First-principles data

SrAgAu2Ge in Imm2 was studied in DFT (r2SCAN), where its n(Ag 4d) per atom summed over filled states equals 9.8, its EF-referenced center of mass of the occupied Ag 4d partial DOS equals -4.94 eV, its n(Au 5d) per atom summed over filled states equals 9.7, its EF-referenced center of mass of the occupied Au 5d partial DOS equals -4.60 eV, its n(Ge 4s) per atom summed over filled states equals 1.6 and its EF-referenced center of mass of the occupied Ge 4s partial DOS equals -8.78 eV.
Ba2MgAu4Sn3 in P-4m2 was studied in DFT (r2SCAN), where its n(Ba 5p) per atom summed over filled states equals 6.0, its EF-referenced center of mass of the occupied Ba 5p partial DOS equals -13.73 eV, its n(Au 5d) per atom summed over filled states equals 9.7, its EF-referenced center of mass of the occupied Au 5d partial DOS equals -4.85 eV, its n(Sn 5s) per atom summed over filled states equals 1.7 and its EF-referenced center of mass of the occupied Sn 5s partial DOS equals -7.38 eV.
Within r2SCAN+rVV10, Ba3Pd2Sb4 in C2/m is found to have a n(Ba 5p) per atom summed over filled states of 6.0, an EF-referenced center of mass of the occupied Ba 5p partial DOS of -13.57 eV, a n(Pd 4d) per atom summed over filled states of 9.5, an EF-referenced center of mass of the occupied Pd 4d partial DOS of -2.71 eV, a n(Sb 5s) per atom summed over filled states of 1.7 and an EF-referenced center of mass of the occupied Sb 5s partial DOS of -9.29 eV.
Ag2HgCdF8 in F222 was studied in DFT (r2SCAN), where its n(Ag 4d) per atom summed over filled states equals 9.3, its band center ε_4d − E_VBM of occupied Ag states equals -2.16 eV, its n(Hg 5d) per atom summed over filled states equals 9.9, its band center ε_5d − E_VBM of occupied Hg states equals -4.15 eV, its n(Cd 4d) per atom summed over filled states equals 10 and its band center ε_4d − E_VBM of occupied Cd states equals -5.93 eV.
Sr2Sb2O2Te3 in C2/m was studied in r2SCAN+rVV10, where its n(Sb 5s) per atom summed over filled states equals 1.7, its band center ε_5s − E_VBM of occupied Sb states equals -8.77 eV, its n(Sb 5p) per atom summed over filled states equals 2.3, its band center ε_5p − E_VBM of occupied Sb states equals -4.51 eV, its n(O 2p) per atom summed over filled states equals 5.2 and its band center ε_2p − E_VBM of occupied O states equals -4.32 eV.
Within r2SCAN+rVV10, C6H16I4N2Pb in P21/c is found to have a n(N 2p) per atom summed over filled states of 4.0, a band center ε_2p − E_VBM of occupied N states of -8.92 eV, a n(H 1s) per atom summed over filled states of 0.7, a band center ε_1s − E_VBM of occupied H states of -7.20 eV, a n(Pb 6s) per atom summed over filled states of 2.0 and a band center ε_6s − E_VBM of occupied Pb states of -6.92 eV.
La2AgAl2 in C2/m was studied in DFT (r2SCAN), where its n(La 5d) per atom summed over filled states equals 2.2, its EF-referenced center of mass of the occupied La 5d partial DOS equals -1.61 eV, its n(La 4f) per atom summed over filled states equals 0.1, its EF-referenced center of mass of the occupied La 4f partial DOS equals -1.11 eV, its n(Ag 4d) per atom summed over filled states equals 9.7 and its EF-referenced center of mass of the occupied Ag 4d partial DOS equals -5.18 eV.
Within DFT (r2SCAN), UFe2Si2 in I4/mmm is found to have a n(U 6d) per atom summed over filled states of 3.0, an EF-referenced center of mass of the occupied U 6d partial DOS of -3.05 eV, a n(U 5f) per atom summed over filled states of 2.9, an EF-referenced center of mass of the occupied U 5f partial DOS of -0.57 eV, a n(Fe 3d) per atom summed over filled states of 6.7 and an EF-referenced center of mass of the occupied Fe 3d partial DOS of -2.64 eV.